Computed values

formula, system, functional, remark, "lower principal misfit strain in the electrode fitted to the film (+ tensile, − compressive) [%]", algebraically larger principal strain of the electrode made commensurate with the film (compression negative) [%]
shorted FeCAP made of (001)-oriented Pca21 HfO2 and Cu(111) electrodes, "8 cation planes thick, fcc Cu strained to fit the film, abrupt single-domain model, polarization counted from cubic fluorite", r2SCAN+rVV10, not checked against measurements, -5.3, 0.2
wurtzite Al0.67Sc0.33N(0001) thin-film capacitor with its top and bottom Pd(111) electrodes shorted together, "8 cation planes thick, ordered alloy with zigzag chains of the rarer cation, fcc Pd strained to fit the film, abrupt single-domain model", r2SCAN+rVV10, not checked against measurements, 2.2, 2.7
a shorted capacitor of tetragonal (P4mm) PbTiO3 (001) between IrO2-ended SrIrO3(001) electrodes, "17 cation planes thick, ending in PbO, cubic perovskite SrIrO3 strained to fit the film, abrupt single-domain model", r2SCAN+rVV10, not checked against measurements, -2.1, -2.1
wurtzite GaN(0001) thin-film capacitor with its top and bottom Au(111) electrodes shorted together, "8 cation planes thick, fcc Au strained to fit the film, abrupt single-domain model", r2SCAN+rVV10, not checked against measurements, -3.5, -3.5
wurtzite Al0.67Sc0.33N(0001) thin-film capacitor with its top and bottom Pt(111) electrodes shorted together, "16 cation planes thick, ordered alloy with zigzag chains of the rarer cation, fcc Pt strained to fit the film, abrupt single-domain model", r2SCAN+rVV10, not checked against measurements, 1.3, 1.8
a shorted capacitor of polar (Pca21) ZrO2 (111) between Ti(0001) electrodes, "6 cation planes thick, hcp Ti strained to fit the film, single domain, polarization counted from cubic fluorite", r2SCAN+rVV10, not checked against measurements, -7.4, -5.0
(001)-oriented tetragonal BaTiO3 film (P4mm) sandwiched between shorted oxygen-terminated RuO2(110) electrodes, "11 cation planes thick, ending in BaO, rutile RuO2 strained to fit the film, single domain", r2SCAN+rVV10, not checked against measurements, -0.9, 0.7
wurtzite Al0.67Sc0.33N(0001) thin-film capacitor with its top and bottom W(110) electrodes shorted together, "8 cation planes thick, ordered alloy with zigzag chains of the rarer cation, bcc W strained to fit the film, abrupt single-domain model", r2SCAN+rVV10, not checked against measurements, -4.7, 3.2
wurtzite AlN(0001) thin-film capacitor with its top and bottom Al(111) electrodes shorted together, "8 cation planes thick, fcc Al strained to fit the film, abrupt single-domain model", r2SCAN+rVV10, not checked against measurements, -2.9, -2.9
short-circuited Mo(110)/Hf0.5Zr0.5O2(100)/Mo(110) capacitor with a tetragonal (P42/nmc) film, "8 cation planes thick, ordered alloy, clamped to the polar phase's lattice, pseudocubic indices, fourfold axis in the plane along the polar phase's long axis, bcc Mo strained to fit the film, abrupt single-domain model", r2SCAN+rVV10, not checked against measurements, 0.7, 2.6
metal-ferroelectric-metal stack of (001)-oriented P4mm KNbO3 and Pd(001) electrodes at zero bias, "17 cation planes thick, ending in KO, fcc Pd strained to fit the film, abrupt single-domain model", r2SCAN+rVV10, not checked against measurements, 1.8, 1.8
a shorted capacitor of polar (Pca21) HfO2 (001) between Re(0001) electrodes, "8 cation planes thick, hcp Re strained to fit the film, abrupt single-domain model, polarization counted from cubic fluorite", r2SCAN+rVV10, not checked against measurements, -5.3, 5.0
"shorted FeCAP made of (111)-oriented Pca21 ZrO2 and (0001)-oriented, nitrogen-terminated MoN electrodes", "6 cation planes thick, NiAs-type MoN strained to fit the film, abrupt single-domain model, polarization counted from cubic fluorite", r2SCAN+rVV10, not checked against measurements, -5.0, -2.5
wurtzite ZnO(0001) film sandwiched between O-terminated RuO2(101) electrodes under short-circuit conditions, "8 cation planes thick, rutile RuO2 strained to fit the film, abrupt single-domain model", r2SCAN+rVV10, not checked against measurements, -3.8, 2.6
wurtzite AlN(0001) film sandwiched between Ta-terminated TaC(111) electrodes under short-circuit conditions, "8 cation planes thick, rock-salt TaC strained to fit the film, abrupt single-domain model", r2SCAN+rVV10, not checked against measurements, -1.5, -1.5
W(111)/Pca2_1-ZrO2(111)/W(111) junction in short circuit, "6 cation planes thick, bcc W strained to fit the film, abrupt single-domain model, polarization counted from cubic fluorite", r2SCAN+rVV10, not checked against measurements, -7.2, -4.7